Computed values

Q: What does DD-PBE0 on HSE06 geometries give for the P–Sc complex (P(C)–Sc(Si)) in 4H-carborundum (4H polytype, charge +1, spin 1/2, on the quasi-cubic site of C and the quasi-cubic site of Si, about Cs symmetry, nucleus: P with 3 Si at 2.14 to 2.16 Å and 1 Sc at 2.43 Å, part of the defect, 3.32 Å from the atom with the most spin) (remark: the isotropic part lacks core polarization)?
A: The isotropic component of the phosphorus-31 hyperfine tensor is -2.72 MHz and the dipolar ³¹P hyperfine coupling T (A∥ = A_iso + 2T) is 3.14 MHz.

Q: What does PBEsol ΔSCF on r2SCAN+rVV10 geometries give for a surface Hf atom (bonded to 6 O, and to N of the adsorbate; 1.0 Å below the adsorbate-free surface's top heavy atom; one of 2 alike) beside intact adsorbed SiH(NMe2)3 on bare monoclinic HfO2(-111) (coverage 0.76 per nm²) (remark: its lab check passed, but had no case like this; less sure for a transition metal in a compound)?
A: The Hf 4f7/2 binding energy shift relative to the substrate peak is 0.02 eV.

Task: estimate the r2SCAN+rVV10 with HSE06 band edges result for Bi-site Er in rhombohedral dibismuth tritelluride (at chemical potentials of 0 eV (Er) and 0 eV (Bi) with respect to the elemental reference phases) (remark: the guest's 4f shell is frozen; not checked against measurements).
Answer: defect formation energy at the valence band maximum (q = +2) -2.33 eV, defect formation energy at the valence band maximum (q = 0) -3.19 eV and defect formation energy E^f for a mid-gap Fermi level -3.19 eV

Q: What does binary-encounter-Bethe (BEB) theory on G0W0 levels//ωB97X-D3(BJ) give for gaseous SeOF3 (name: trifluorooxoselenium) (remark: this method missed its lab check)?
A: The maximum of the total ionization cross section σ_ion(E) for electron collisions is 8.05 Å².

Q: What does RPBE//r2SCAN+rVV10 give for the etch step (*O)3Si(OH) + HF(g) + HF(g) → (*O)3SiF + HF(g) + H2O(g) (HF replacing OH, with a second HF as the proton's relay) on α-quartz SiO2(10-10) surface with 7.6 vicinal Si-OH groups per nm² (in-plane cell area of 1.31 nm²) (remark: r2SCAN+rVV10 missed its lab check on barriers)?
A: The ΔE_TS vs. isolated reactants is 0.85 eV.

Task: estimate the ωB97M-V//ωB97X-D3(BJ) result for the gas-phase reaction Si(CH3)3(OCH3) + CH3OH → Si(CH3)2(OCH3)2 + CH4.
Answer: quantum tunnelling correction factor at 100 °C from the Eckart model for the highest transition state 1.7, quantum tunnelling correction factor at 200 °C from the Eckart model for the highest transition state 1.4, quantum tunnelling correction factor at 300 °C from the Eckart model for the highest transition state 1.2 and quantum tunnelling correction factor at 400 °C from the Eckart model for the highest transition state 1.2

Q: What does PBE0-D3(BJ)//ωB97X-D3(BJ) give for the post-reactive complex for TaH3F2 + SiH4 → TaH4F + SiH3F (ligand exchange, gas phase) (spin singlet) (remark: not checked against measurements)?
A: The relative enthalpy at 298 K (vs. separated reactants) is 21.9 kJ mol⁻¹.

Q: What does transition-state theory with Eckart tunneling on ωB97M-V//ωB97X-D3(BJ) give for the gas-phase reaction Ti(CH3)Cl3 + N2H4 → Ti(NH2NH)(CH3)Cl2 + HCl (remark: this method missed its lab check on rates)?
A: The decadic logarithm of the fraction of reactive collisions in the infinite-pressure limit at 100 °C is -6.4, the decadic logarithm of the fraction of reactive collisions in the infinite-pressure limit at 200 °C is -6.2, the decadic logarithm of the fraction of reactive collisions in the infinite-pressure limit at 300 °C is -6.1 and the decadic logarithm of the fraction of reactive collisions in the infinite-pressure limit at 400 °C is -5.9.

Q: What does r²SCAN give for a vacancy on the Te sublattice in zincblende zinc telluride (ground-state configuration in each charge state) (remark: not checked against measurements)?
A: The relaxation volume ΔV_rel of the 0 charge state is -14.3 Å³, the (dE_f/dε_∥)_min over orientations, (001) biaxial strain, tension positive, q = 0 is 20 meV/%, the maximum dE_f/dε over defect orientations for biaxial tensile strain in the (001) plane, charge state 0 is 82 meV/%, the lowest slope of formation energy vs. tensile strain among defect orientations, uniaxial stress along [110], charge 0 is 3 meV/% and the maximum ∂E_form/∂ε over orientations, uniaxial tension along [110] with lateral relaxation, charge state 0 is 78 meV/%.

Task: estimate the rev-vdW-DF2 result for a single Pd adatom on θ-TaN(0001) carrying a complete NH layer on the next N sites (remark: an idealized termination).
Answer: distance to the closest H atom at the transition state for the easiest surface hop 2.08 Å, adatom height at the transition state of the easiest hop, relative to the clean surface's outermost atom 1.01 Å, Bader charge at the saddle point for the most favorable hop 0.00 e and magnitude of the Hirshfeld atomic spin population N↑ − N↓ of the adatom at the easiest hop's saddle point 0.00 μ_B

Task: estimate the r2SCAN-D4/SMD//B3LYP-D4 result for the Si(OH)3-OSi(CH3)3 cluster (model of a silylated oxide or low-k film) undergoing Si-O bond scission by water in aqueous solution (neat H₂O, associative path, 3 added explicit H₂O) (remark: this method missed its lab check).
Answer: Gibbs free energy barrier at 25 °C (largest rise from the reactants or any preceding minimum) 85.1 kJ mol⁻¹ and base-10 logarithm of the per-bond Eyring rate (s⁻¹) in neat water at 25 °C -2.1

Task: estimate the PBEsol on HSE06 geometries result for the Ga–Ni complex (Ga(Si)–Ni(i)) in diamond cubic elemental silicon (charge 0, spin 1/2, about Cs symmetry, nucleus: Ga with 4 Si at 2.36 to 2.55 Å and 1 Ni at 2.37 Å, part of the defect, 2.37 Å from the atom with the most spin).
Answer: atomic spin population (Voronoi partitioning) 0.077 electrons

Task: estimate the rev-vdW-DF2 result for a 0°-aligned MgCl2-on-HfS2 heterobilayer with AbC-BcA stacking order (bottom-up stacking notation, uppercase anions, strained into a commensurate 1×1 cell) (remark: not checked against measurements).
Answer: valence band edge E_v relative to the vacuum above the top surface -6.461 eV and E_CBM − E_vac (top side) -5.267 eV

Task: estimate the r2SCAN+rVV10 result for (Y, V)-codoped t-ZrO2 (P42/nmc) with dopants on 6.25% and 6.25% of cation sites, respectively (no applied stress, one SQS realization with cell contents Zr28Y2V2O64).
Answer: density (ρ) 5.917 g/cm³ and effective polar optical phonon frequency 244 cm^-1

Task: estimate the rev-vdW-DF2 result for Al(CH2CHCH2)* → Al* + CH2CHCH2* on the Al-terminated NiAl(100) surface (remark: the saddle has no imaginary mode on a rigid slab; the barrier may be too low, as DFT didn't follow the whole path).
Answer: transition-state Al–C bond length for the bond being broken 2.74 Å, net Bader charge of the adsorbate at the transition state -0.68 e and ZPE correction to the forward barrier 0.04 eV

Task: estimate the optB88-vdW//rev-vdW-DF2 result for CH3CH2OH(ads) on Rh(111) at a preadsorbed hfac coverage of 1.3 nm⁻² (1.57 nm² cell, hfac: hexafluoroacetylacetonate) (remark: the same calculation in rev-vdW-DF2 missed its lab check on clean surfaces).
Answer: adsorption energy E_ads (negative = bound) -1.33 eV

Q: What does transition-state theory on rev-vdW-DF2 with r2SCAN+rVV10's prefactor give for a single Ni adatom on bare β-Si3N4(0001) (remark: the same calculation in r2SCAN+rVV10 missed its lab check on barriers; functionals disagree on its spin; the surface is metastable, as it has a lower form)?
A: The jump rate per path along the easiest diffusion direction at 25 °C is 3.2e-14 s⁻¹, the jump rate per path along the easiest diffusion direction at 100 °C is 5.9e-09 s⁻¹, the jump rate per path along the easiest diffusion direction at 250 °C is 0.0059 s⁻¹ and the jump rate per path along the easiest diffusion direction at 400 °C is 13 s⁻¹.

Q: What does r²SCAN give for an O atom (bonded to 1 In and 2 Ga; 3.56 Å from the defect) at interstitial H (charge -1; as a hydroxyl; nearest metals Ga at 2.6 Å, In at 2.7 Å, Ga at 2.8 Å, Ga at 2.9 Å and Ga at 3.2 Å) in amorphous In-Ga oxide (In:Ga = 1:5) (remark: such values missed their lab check; a learned potential made the glass; metals trap two of the electrons, and in HSE06 such forms are almost never as stable as charge +1; includes a lasting rearrangement of the glass)?
A: The ¹⁷O NMR quadrupolar coupling parameter C_Q is -4.04 MHz and the electric field gradient asymmetry parameter is 0.83.

Q: What does DD-PBE0 on HSE06 geometries give for Nb on Zr's site next to interstitial H in monoclinic ZrO2 [P21/c] (charge +1, spin 1/2, about C1 symmetry, nucleus: O with 1 Nb at 2.15 Å and 3 Zr at 2.17 to 2.28 Å, 2.15 Å from the atom with the most spin)?
A: The isotropic hyperfine interaction with the oxygen-17 nucleus is -0.85 MHz, the ¹⁷O dipolar hyperfine coupling T (A∥ = a_iso + 2T) is -3.06 MHz, the electric quadrupole interaction constant eQV_zz/h of O-17 is 1.03 MHz and the atomic spin population (Voronoi partitioning) is 0.022 electrons.

Task: estimate the LDA result for polar orthorhombic (Pca21) HfO2 with Ba on 6.25% of the cation sites and W on 6.25% of the cation sites (stress-free, one quasi-random Hf28Ba2W2O64 cell, uniform polarization reversal with oxygen crossing the cation planes, through Pbcm) (remark: not checked against measurements).
Answer: switching barrier E_b 127.6 meV per formula unit, energy difference between the reversed and initial states at fixed dopant positions 1.6 meV per formula unit and spontaneous polarization P_s (half the switched charge along c) 70.2 μC cm⁻²

Task: estimate the r²SCAN result for C on O's site next to C on O's site in alpha-Al2O3 [R-3c] (charge 0, C1 symmetry, atom: one of the defect's two C, with 1 C and 3 Al as neighbours).
Answer: highest single-atom vibrational wavenumber with all other atoms frozen 888 cm^-1, ν̃_E (intermediate-stiffness axis, all other atoms fixed) 699 cm^-1 and lowest vibrational wavenumber from the single-atom partial Hessian (all other atoms frozen) 625 cm^-1

Task: estimate the LAK on r2SCAN geometries result for cubic BN (F-43m) with a 1.56% Si fraction on the N sublattice (1.3×10²¹ cm⁻³) (neutral dopants in a periodic supercell, lattice constants fixed at the undoped r2SCAN values, 3m site symmetry, without SOC) (remark: not checked against measurements; another form is close in energy, and other methods may prefer it).
Answer: majority-spin VB edge shift (doped − undoped), lowest split level -0.194 eV, spectral weight carried by the lowest level split from the top of the valence band, for majority spin 82 %, ΔE_VBM (doped − undoped, 2nd-lowest sublevel, maj. spin) 1.635 eV and spectral weight of the next-to-lowest majority-spin level formed by the splitting of the top of the valence band 9 %

Task: estimate the HSE06 result for Te-site B in ordered Mg0.75Cd0.25Te [P-43m] (chemically ordered alloy) (remark: spin-orbit coupling matters here, and is left out; the host's gap may be too narrow).
Answer: trap level E_t − E_v (3+/2+) 0.59 eV, trap depth E_c − E_t (3+/2+) 2.16 eV, trap level E_t − E_v (2+/0) 0.82 eV, trap depth E_c − E_t (2+/0) 1.93 eV, trap level E_t − E_v (0/1−) 1.33 eV and trap depth E_c − E_t (0/1−) 1.42 eV

Task: estimate the PBEsol on HSE06 geometries result for Y-site Hf in cubic yttrium sesquioxide [Ia-3] (charge 0, spin 1/2, on the Y site with 6 O at a mean 2.28 Å, about C1 symmetry, nucleus: Y with 6 O at 2.24 to 2.38 Å, 3.81 Å from the atom with the most spin) (remark: hardly checked against measurements for such a metal; the orbital term is left out, and may be large; the isotropic part lacks core polarization).
Answer: A_iso(⁸⁹Y) -23.1 MHz and anisotropic ⁸⁹Y hyperfine parameter b (A∥ = a + 2b) -2.33 MHz